Calculations on TiMo3S6Te2 (P3m1) (on the lattice of ZrMo3S6Te2) with r²SCAN+D3(BJ) yield a mean distance to the nearest neighbour of 2.482 Å and a mean distance from the Ti site to its 6 nearest neighbours of 2.444 Å. Calculations on B4P3As (P3m1) (+3.6% shear strain between [11-20] and [1-100]) with PBEsol yield a mean distance to the nearest neighbour of 1.962 Å, a shortest distance from B to its first shell of neighbours of 1.954 Å and a longest distance from B to its first shell of neighbours of 2.084 Å. Calculations on yttrium tantalate (Cmc2_1) (+3% uniaxial strain along [001], other dimensions held) with r2SCAN yield a mean distance to the nearest neighbour of 2.009 Å, a shortest distance from Ta to its first shell of neighbours of 1.873 Å and a longest distance from Ta to its first shell of neighbours of 2.145 Å. Calculations on the palladium ruthenium silicide PdRuSi2 (P4mm) (on the lattice of NiPdSi2) with r2SCAN yield a mean distance to the nearest neighbour of 2.348 Å and a mean distance from the Ru site to its 10 nearest neighbours of 2.606 Å. With PBEsol, we obtain for MnIn2S2Se2 (C2) (spins up-up-down) a mean distance to the nearest neighbour of 2.442 Å. Calculations on Nb7Co6 μ phase (+2% uniaxial strain along [1-100], other dimensions held) with r2SCAN yield a mean distance to the nearest neighbour of 2.538 Å, a shortest distance from Nb to its first shell of neighbours of 2.508 Å and a longest distance from Nb to its first shell of neighbours of 3.198 Å. With PBEsol, we obtain for CePd2Al3In5 intermetallic (Cm) (+3% biaxial strain in the (100) plane, other dimensions held) a mean distance to the nearest neighbour of 2.720 Å, a shortest distance from Al to its first shell of neighbours of 2.487 Å and a longest distance from Al to its first shell of neighbours of 3.094 Å. With PBEsol, we obtain for L10 CoPt (P4/mmm) (+4.5% biaxial strain in the (001) plane, other dimensions held) a mean distance to the nearest neighbour of 2.684 Å, a shortest distance from Pt to its first shell of neighbours of 2.684 Å and a longest distance from Pt to its first shell of neighbours of 2.776 Å. Calculations on AlCo3 intermetallic (Pm-3m) (spins 120° order) with PBEsol yield a mean distance to the nearest neighbour of 2.494 Å. Calculations on HfMo3Se2Te6 (P3m1) (+2.4% uniaxial strain along [0001], other dimensions held) with r²SCAN+rVV10 yield a mean distance to the nearest neighbour of 2.701 Å, a shortest distance from Te to its first shell of neighbours of 2.729 Å and a longest distance from Te to its first shell of neighbours of 2.875 Å. Calculations on HfZr2Pt4Bi4 (I-42m) (+2.25% shear strain between [100] and [001]) with HSE06 yield a mean distance to the nearest neighbour of 2.728 Å, a shortest distance from Zr to its first shell of neighbours of 2.741 Å and a longest distance from Zr to its first shell of neighbours of 2.769 Å. With r2SCAN, we obtain for antiperovskite Yb3AlC (Pm-3m) (on the lattice of Yb3InC) (remark: doubtful: two programs disagree under PBEsol) a mean distance to the nearest neighbour of 2.695 Å and a mean distance from the Al site to its 12 nearest neighbours of 3.519 Å.